Calculated properties

| Crystal | Symmetry | System | Functional | Remark | Result |
|---|---|---|---|---|---|
| monoclinic hafnium oxide | #14 | C-La pair (C_O–La_Hf), on the O site with 4 Hf neighbours at a mean 2.20 Å, net spin 0 μB at charge -1 and 1 μB at charge -2, in a metastable form at charge -2 | HSE06 | a lower electronic state was found; from an extrapolated curve; such values missed their lab check | Franck–Condon energy EFC in final charge state -2, from the ground-state geometry of initial charge state -1 2.66 eV; Huang–Rhys factor in charge state -2, starting from the geometry of charge state -1 91 |
| sapphire (alumina) | - | W interstitial, net spin 1 μB at charge +3 and 2 μB at charge +2, in a metastable form at charge +3 | HSE06 | one charge is never the lowest (negative U); the same atoms are lower as another defect; such values missed their lab check | Franck–Condon energy EFC in final charge state +3, from the ground-state geometry of initial charge state +2 1.12 eV; Huang–Rhys factor in charge state +3, starting from the geometry of charge state +2 13; effective harmonic phonon energy of the q = +3 potential energy curve in the +3/+2 configuration coordinate diagram 81 meV; Franck–Condon energy EFC in final charge state +2, from the ground-state geometry of initial charge state +3 1.14 eV; Huang–Rhys factor in charge state +2, starting from the geometry of charge state +3 13; effective harmonic phonon energy of the q = +2 potential energy curve in the +3/+2 configuration coordinate diagram 82 meV |
| 4H-silicon carbide | - | Mg-C pair (Mg_Si–C_i), on the quasi-cubic site of Si, net spin 1 μB at charge -1 and 0 μB at charge -2 | r2SCAN | such values missed their lab check | Franck–Condon energy EFC in final charge state -1, from the ground-state geometry of initial charge state -2 0.46 eV; Huang–Rhys factor in charge state -1, starting from the geometry of charge state -2 6.3; effective harmonic phonon energy of the q = -1 potential energy curve in the -1/-2 configuration coordinate diagram 67 meV; Franck–Condon energy EFC in final charge state -2, from the ground-state geometry of initial charge state -1 0.45 eV; Huang–Rhys factor in charge state -2, starting from the geometry of charge state -1 6.1; effective harmonic phonon energy of the q = -2 potential energy curve in the -1/-2 configuration coordinate diagram 68 meV |